Simulation summary

Cd1 O4 Sr3 (space group Pm-3m, cubic) | hybrid DFT (HSE06) | calculated band gap: 1.86 eV
Ba1 Ge3 O9 Sn1(10-12) surface (space group P-6c2, hexagonal) | DFT (r2SCAN) (remark: may be polar) | surface energy: 1.24 J/m2
Lu2HgO4 (space group C2/m), temperature: 300, grain: 20, mass of: Hg, mass: 24.0 | Boltzmann equation in the hybrid HSE06, with Hg's mass set to 24 | mean lattice thermal conductivity in grains of 20 nm at 300 K by the Boltzmann equation in HSE06, with one element's mass changed: 1.75 W/(m K)
Mg1 O4 Zn3 (space group Cm, monoclinic) | a calculation of effective masses (r2SCAN on HSE06's structure, without spin-orbit coupling) | holes' distance to the next band at their edge: 0.02 eV
chalcopyrite CdSiAs<sub>2</sub>, temperature: 300, mass of: Cd, mass: 24.3 | Boltzmann equation in the hybrid HSE06, with Cd's mass set to 24.3 | share of the lattice thermal conductivity that is tunnelling between modes at 300 K by the Boltzmann equation in HSE06, with one element's mass changed: 0.60 % | share of the heat-carrying phonons' scattering that is by four-phonon collisions at 300 K by the Boltzmann equation in HSE06, with one element's mass changed: 14.2 % | free path beyond which half of the heat is carried at 300 K by the Boltzmann equation in HSE06, with one element's mass changed: 234.2 nm | lattice thermal conductivity along a at 300 K by the Boltzmann equation in HSE06, with one element's mass changed: 19.17 W/(m K) | lattice thermal conductivity along b at 300 K by the Boltzmann equation in HSE06, with one element's mass changed: 19.17 W/(m K) | lattice thermal conductivity along c at 300 K by the Boltzmann equation in HSE06, with one element's mass changed: 17.10 W/(m K)
Co2Ge (space group Pnma), (001) surface | DFT (r2SCAN) | work function: 4.64 eV
Al1 N3 Ti2 V2 (space group P6<sub>3</sub>/mmc, hexagonal) | r2SCAN+DMFT at 600 K with no U on the anions, paramagnetic, from the conductivity under 0.5 eV | plasma energy of the conductivity under 0.5 eV by DMFT: 3.12 eV
Sc1 Sr1 Te4 Y1 (space group P2/m, monoclinic) | DFT (r2SCAN) | share of the positive part of the expansion at 300 K that modes with a negative Grüneisen parameter cancel, by r2SCAN: 1 % | mean linear thermal expansion at 300 K in the full quasi-harmonic approximation by r2SCAN: 14.4 10⁻⁶/K
Cs2 F6 Ru1 Tl1 (space group Fm-3m, cubic) | hybrid DFT (HSE06) | calculated least direct gap: 2.70 eV
Ba4GaTaO8 (space group Cmmm) | hybrid DFT (HSE06) | magnetic moment: 0.00 μB/atom
η-W<sub>4</sub>Ni<sub>2</sub>C | DFT (r2SCAN) | shear modulus: 155 GPa | Young's modulus: 403 GPa
Bi2 Pb2 Se5 (space group P-3m1, trigonal) | rev-vdW-DF2 | magnetic moment: 0.00 μB/atom
Ca3 Mg1 O4 (space group Cmmm, orthorhombic) | r2SCAN0 | volume: 12.6 Å³/atom
C1 Sc3 Si1 (space group Pm-3m, cubic) | DFT (r2SCAN) | magnetic moment: 0.00 μB/atom
tarbuttite (Zn<sub>2</sub>(PO<sub>4</sub>)(OH)) | DFT (r2SCAN) | lattice thermal conductivity in its best direction at 300 K by the Boltzmann equation in r2SCAN: 4.41 W/(m K)
O8 Se2 Sn1 (space group C2/c, monoclinic) | r2SCAN+rVV10 | formation energy: -0.85 eV/atom
Hf2 Mn1(110) surface (space group Fd-3m, cubic) | DFT (r2SCAN) | surface energy: 2.00 J/m2
Bi2 O1 Te2 (space group P4/nmm, tetragonal) | HSE06+D3 | calculated least direct gap: 0.96 eV | density: 8.61 g/cm³ | energy above competing phases: 118 meV/atom
L10 MnGa | r2SCAN+rVV10, from the optical spectrum | plasma energy of the free electrons: 3.74 eV
ferroelectric orthorhombic ZrO<sub>2</sub> | DFT (r2SCAN) | density: 5.99 g/cm³ | energy above competing phases: 17 meV/atom | cohesive energy: 7.52 eV/atom [lab value: ZrO2 (monoclinic, P21/c): cohesive energy = 7.562 eV per atom (0 K); ZrO2 (phase not stated): density = 6.1 g/cm³ (ceramic, hot isostatically pressed)]
Ba3(AsO4)2 (space group R-3m) | hybrid DFT (HSE06) | calculated least direct gap: 6.49 eV
Ti<sub>2</sub>ZnN MAX phase(20-21) surface | DFT (r2SCAN) | surface energy: 1.93 J/m2
O7 Sn2 Tb2 (space group Fd-3m, cubic) | DFT (r2SCAN) | density: 7.84 g/cm³ | energy above competing phases: -82 meV/atom
Bi1 O5 Sb1 (space group P2<sub>1</sub>2<sub>1</sub>2<sub>1</sub>, orthorhombic) | DFT (r2SCAN) | bulk modulus: 69 GPa